Simulation summary

Crystal	Space group	Case	Functional	Remark	Result
Sc3MgC2	P63/mmc	-	DFT-r2SCAN	-	mean atomic volume 18 Å^3/atom
Ba4Mn4MoO3(PO4)(P2O7)3	P1	-	r2SCAN+U	-	bulk modulus 66 GPa
CaY3CuAu3Si4	P63/mmc	-	DFT-r2SCAN	-	bulk modulus 97 GPa
Lu5MgAl5SiO18	Cm	-	DFT-r2SCAN	-	calculated band gap 4.0 eV
InGaSe3	P31c	(10-10) slab	r2SCAN+rVV10	perhaps lowered by a distortion	specific surface energy 0.5 J/m^2
Cr2AlB2	Cmmm	-	DFT-r2SCAN	-	formation enthalpy -0.4 eV/atom
La2SnO5	Pnma	-	DFT-r2SCAN	-	bulk modulus 124 GPa
TaNb2Ni9	I4/mmm	-	DFT-r2SCAN	-	mean atomic volume 12 Å^3/atom
Ta3C2	R-3m	-	DFT-r2SCAN	-	modulus of elasticity in shear 178 GPa; Young's modulus E 444 GPa
Os4GeSi5	P2_12_12	(102) slab	DFT-r2SCAN	-	specific surface energy 2.0 J/m^2
Ti3VO6	R3	-	SCAN	-	magnetic moment 0.1 Bohr magnetons per atom
Pt2CuB	Cmcm	(010) slab	DFT-r2SCAN	-	E_vac − EF 5.8 eV
La2NiZn2	Cmcm	-	DFT-PBEsol	-	modulus of elasticity in shear 12 GPa; Young's modulus E 35 GPa
Pt5Zn2Ge	Pbam	-	DFT-r2SCAN	-	density ρ 16.68 g/cm³; cohesive energy (E_coh) 4.91 eV/atom; total density of states (TDOS) at EF 0.161 per eV per atom
Ac3MgIr	Imm2	-	r2SCAN+rVV10	-	formation enthalpy -0.4 eV/atom
manganese disilicide	Fddd	-	DFT-r2SCAN	-	mean atomic volume 12 Å^3/atom